Simulation summary

When pseudomorphic titanium on magnesium (0001) is calculated with PBEsol (remark: the same calculation in r2SCAN+rVV10 missed its lab check on wetting; a layer relaxed to another structure in this method), the ΔE$_f$ (ML 3) per atom vs. unstrained bulk metal is 0.29 eV. When diffusion of the Ti self-interstitial along the coincidence interface of C54 TiSi2(001) with bcc Ta(110) (matched at 6:15 surface cells, rotated by 10.7°, Ta strained by 1.6% and 0.2%, with a the shortest axis and c the longest) is calculated with r²SCAN (remark: this method missed its lab check; an idealized interface), the migration energy barrier in the [110] direction is 2.69 eV and the migration activation energy in-plane, at right angles to [110] is 2.69 eV. We ran PBE0-D3(BJ)//ωB97X-D3(BJ) on Br-atom loss on electron ionization of gaseous MoOBr (products: MoO⁺ + Br + 2 e⁻) (remark: not checked against measurements; a ground state's spin is unsure) and found that its thermochemical threshold at 0 K is 11.69 eV. We ran PBE0-D3(BJ) on gaseous SiF2Cl2 and found that its Si-F internuclear separation (center-ligand) is 1.570 angstrom, its Si-Cl internuclear separation (center-ligand) is 2.007 angstrom, its IAO atomic charge at the Si center is 1.66 e and its Bader charge of the central Si atom is 3.17 e. When N_O in amorphous In-Ga-Zn-O (In:Ga:Zn = 1:4:1) (at an O position whose bonds measured 1.82 and 1.83 Å to Ga and 2.02 Å to Zn before the defect was introduced) is calculated with HSE06 (relaxed in HSE06) (remark: a learned potential made the glass; not checked against measurements, and a related check on crystals missed; one site in one model; includes a lasting rearrangement of the glass), the effective electron correlation energy (U) is 0.71 eV. When Ru replacing B in cubic boron arsenide (F$\bar{4}$3m, no. 216) is calculated with HSE06 (remark: less sure for a partly filled d or f shell), the (1+/0) CTL above the VBM is 0.92 eV, the donor ionization energy (1+/0) is 0.91 eV, the acceptor ionization energy (0/1-) is 1.47 eV and the (0/1-) CTL below the CBM is 0.36 eV. We ran r²SCAN on an O atom (bonded to 1 In and 2 Ga; 2.93 Å from the defect) at an O vacancy holding two H (charge +2; as one H on metal and a hydroxyl; the missing O was bonded to 3 In; nearest metals In at 2.0 Å, In at 2.1 Å, In at 2.3 Å, Zn at 3.1 Å and In at 3.2 Å) in non-crystalline InGaZnO$_4$ (remark: such values missed their lab check; a learned potential made the glass) and found that its ¹⁷O quadrupole coupling constant (C_Q) is 5.76 MHz and its asymmetry parameter η of the electric field gradient tensor is 0.07. When an antiparallel bilayer of SnSe2 on ZrSe2 with its upper layer shifted 5/6 of the cell's long diagonal from AbC CbA stacking (sites lettered from the bottom, anions in capitals, strained to a common lattice, AbC AcB is at 1/3) is calculated with r²SCAN+rVV10 (remark: not checked against measurements), the ΔE vs. AbC AcB stacking is 51.75 meV per unit cell, the interlayer separation measured between the facing planes of atoms is 3.497 angstrom and the electrostatic potential step Δφ across the slab (vacuum above minus below) is 46.0 mV. When an initially adsorbate-free β-Ga$_2$O$_3$(010) surface in a rearranged configuration, with O atoms replaced at an areal density of 7.3 nm⁻², each by 2 F (A = 1.37 nm² per surface cell) is calculated with HSE06//r²SCAN+rVV10 (remark: a rebuilt layer, which a real surface needn't reach), the change in vacuum level on surface modification, aligned to the potential in the slab interior is 0.45 eV. When a pair made of Al replacing Si and interstitial Cu in alpha-quartz silica (charge 0, C1 symmetry, atom: the defect's Al, with 4 O as neighbours) is calculated with r²SCAN, the largest principal self-force constant with all other atoms frozen is 40.0 eV/Å², the on-site IFC (intermediate axis, other atoms fixed) is 30.5 eV/Å² and the lowest eigenvalue of the single-atom Hessian (all other atoms frozen) is 21.3 eV/Å². We ran HSE06 ΔSCF on r²SCAN geometries on interstitial H next to interstitial O in zinc-blende SiGe (F-43m) (an ordered alloy, charge +1, atom: Ge with 1 O at 1.94 Å and 3 Si at 2.36 to 2.39 Å, 1.9 Å from the defect) (remark: such values missed their lab check; one k-point can split like atoms by about 0.3 eV; it made Ge-O's shifts about four times too small) and found that its Ge 2p core-level shift relative to the perfect crystal is 1.10 eV. When the reaction Al(CH3)2ClI* → Al(CH3)ClI* + CH3* on Al-terminated θ-CuAl2(001) is calculated with harmonic transition-state theory on optB88-vdW//rev-vdW-DF2 (remark: the same calculation in rev-vdW-DF2 missed its lab check on barriers), the log10 of the forward rate coefficient in s⁻¹ at 200 °C is 9.3, the log10 of the forward rate coefficient in s⁻¹ at 300 °C is 9.7, the log10 of the forward rate coefficient in s⁻¹ at 400 °C is 10.0 and the log10 of the reverse rate constant in s⁻¹ at 300 °C, per site at unit coverages is 7.1. When Zn replacing Ga in gallium antimonide (charge state -1, free-carrier scattering neglected, defect concentration 1 × 10²⁰ cm⁻³, T = 300 K, RTA) is calculated with HSE06 (partly with r²SCAN force constants) + T-matrix and Boltzmann transport (remark: the same calculation in r2SCAN missed its lab check on dopants that give free carriers; the defect's scattering is probably a little low), the phonon frequency at 50% cumulative lattice thermal conductivity is 1.2 THz and the phonon mean free path at 50% cumulative thermal conductivity is 630 nm. When polar orthorhombic (Pca21) Hf0.5Zr0.5O2 with Gd on 3.12% of the cation sites, Ga on 3.12% of the cation sites and compensating vacancies on 1.56% of the O sites (stress-free, one quasi-random Hf15Zr15GdGaO63 cell, single domain, axis 1 the long one and 3 along the polarization as counted from fluorite) is calculated with r²SCAN+rVV10, the clamped-ion piezoelectric constant e33 is 0.60 C m⁻², the relaxed-ion minus clamped-ion piezoelectric constant e33 is -1.87 C m⁻² and the clamped-ion elastic modulus C33 is 439 GPa. We ran rev-vdW-DF2 on the reaction H2* → 2 H* on Sc/Si-terminated ScSi(010) (axes c < a < b) (remark: not checked against measurements) and found that its ΔE of reaction with adsorbates at infinite separation is -0.55 eV. When rutile-structured TiO$_2$ with 1 strontium substituted for titanium and 2 interstitially incorporated hydrogen per 8 formula units (lowest-energy configuration in the search, zero-stress geometry, symmetry Cm, a ≤ b along the parent rutile axes) is calculated with PBEsol (remark: not checked against measurements; the rutile cell is partly reconstructed), the cell length a is 4.867 angstrom, the b-axis length is 5.070 angstrom, the lattice parameter c is 2.982 angstrom, the formula unit volume V$_{fu}$ is 36.23 Å^3 and the max(abs(α − 90°), abs(β − 90°), abs(γ − 90°)) is 10.0 degrees. We ran optB88-vdW//rev-vdW-DF2 on the reaction CH3CH2CH2CH3* → CH3CH2CH2CH2* + H* on Mo(110) (remark: not checked against measurements) and found that its ΔE of reaction with adsorbates at infinite separation is -0.59 eV. When an H atom (neighbours In at 1.79 Å (which has 4 O), In at 2.06 Å (5 O); nearest O at 2.49 and 2.63 Å) at interstitial H (charge -1; as H on metal; nearest metals In at 1.8 Å, In at 2.1 Å, Ga at 2.9 Å, In at 3.0 Å and Ga at 3.4 Å) in In-Ga-Zn oxide (amorphous, 2:3:1 metal atomic ratio) is calculated with LAK on r²SCAN geometries (remark: such values missed their lab check, which had only other elements; a learned potential made the glass; usually not the lowest form at this charge), the electric quadrupole coupling constant C_Q of the ²H nucleus is 0.067 MHz and the asymmetry parameter η of the electric field gradient tensor is 0.09. We ran rev-vdW-DF2 on CH$_3$CHCH/Al$_3$Ti(110) (Al-terminated) (remark: this method missed its lab check) and found that its E$_f$ (vs. CH$_4$(g), H$_2$(g)) is 2.64 eV. When NH3 adsorbed on bare Nb(110) (coverage 0.81 per nm², intact) is calculated with vdW-DF2, the shortest bond length between an N atom of the adsorbate and an Nb atom of the surface is 2.43 angstrom. We ran r²SCAN-D4//ωB97X-D3(BJ) on the gas-phase ion-pair formation e⁻ + Ru(allyl)Br(CO)2 → RuBr(CO)2⁻ + allyl⁺ + e⁻ (remark: not checked against measurements) and found that its thermochemical threshold at 0 K is 7.78 eV. We ran r²SCAN+rVV10 on rescaled PBEsol geometries on the cobalt disilicide (112) surface (fluorite structure, unreconstructed, vicinal to (111), terraces terminated by a complete Si-Co-Si trilayer, most stable edge termination in PBEsol at mid-range chemical potentials, lowest-coordinated atom 5-fold Si, Si excess of 1 per period relative to bulk plus terraces) (remark: not checked against measurements) and found that its work function Φ is 4.92 eV. When off-center O on the Hf site in hafnium disilicide (Cmcm, no. 63) is calculated with PBEsol (remark: not checked against measurements), the relative formation energy of O (most stable site = 0) under extreme Hf-rich conditions, at which a native defect forms at no energy cost is 2.82 eV, the relative formation energy of O (most stable site = 0) under extreme Si-rich conditions, at which a native defect forms at no energy cost is 0.00 eV and the ΔE$_f$ relative to the most stable O site (midpoint chemical potentials) is 0.97 eV. When the reaction AlH(N(CH3)2)2* → AlH(N(CH3)2)* + N(CH3)2* on Al/Ni-terminated NiAl(110) is calculated with r²SCAN+rVV10//rev-vdW-DF2 (remark: this method puts whole depositions too far uphill), the ΔE of reaction with adsorbates at infinite separation is 0.90 eV.